Simulation summary

Li2PbBeO4 [I-4] | r²SCAN | electrons per atom (filled shells, Pb 6s) 1.0 | band centre from the valence band top (filled shells, Pb 6s) -6.43 eV | electrons per atom (filled shells, Pb 6p) 1.0 | band centre from the valence band top (filled shells, Pb 6p) -2.62 eV | electrons per atom (filled shells, O 2p) 5.0 | band centre from the valence band top (filled shells, O 2p) -1.55 eV
Ga6ZnLa [P4/mmm] | r²SCAN | electrons per atom (filled shells, Ga 4s) 1.1 | band centre from the Fermi level (filled shells, Ga 4s) -6.87 eV | electrons per atom (filled shells, Ga 4p) 2.2 | band centre from the Fermi level (filled shells, Ga 4p) -3.84 eV
Bi2CrO6 [Aea2] | r²SCAN | electrons per atom (filled shells, Bi 6s) 1.8 | band centre from the valence band top (filled shells, Bi 6s) -8.13 eV | electrons per atom (filled shells, Bi 6p) 1.2 | band centre from the valence band top (filled shells, Bi 6p) -3.67 eV | electrons per atom (filled shells, Cr 3d) 3.9 | band centre from the valence band top (filled shells, Cr 3d) -4.32 eV
BaPt2Ga [R-3m] | r²SCAN | electrons per atom (filled shells, Ga 4p) 2.4 | band centre from the Fermi level (filled shells, Ga 4p) -3.45 eV
Zn3Rh2Ca4 [C2/m] | r²SCAN | electrons per atom (filled shells, Rh 4d) 9.0 | band centre from the Fermi level (filled shells, Rh 4d) -2.07 eV | electrons per atom (filled shells, Zn 3d) 10 | band centre from the Fermi level (filled shells, Zn 3d) -7.17 eV
Al3Rh4Sc [P4/mmm] | r²SCAN | electrons per atom (filled shells, Sc 3d) 1.8 | band centre from the Fermi level (filled shells, Sc 3d) -3.36 eV | electrons per atom (filled shells, Rh 4d) 8.5 | band centre from the Fermi level (filled shells, Rh 4d) -3.35 eV | electrons per atom (filled shells, Al 3p) 2.1 | band centre from the Fermi level (filled shells, Al 3p) -4.30 eV
Ni3Sc2P4 [P-4m2] | r²SCAN | electrons per atom (filled shells, Sc 3d) 2.0 | band centre from the Fermi level (filled shells, Sc 3d) -2.92 eV | electrons per atom (filled shells, Ni 3d) 8.9 | band centre from the Fermi level (filled shells, Ni 3d) -2.81 eV | electrons per atom (filled shells, P 3p) 3.8 | band centre from the Fermi level (filled shells, P 3p) -5.14 eV
κ-Mo4Hf9Ge | r²SCAN | electrons per atom (filled shells, Ge 4p) 3.3 | band centre from the Fermi level (filled shells, Ge 4p) -3.16 eV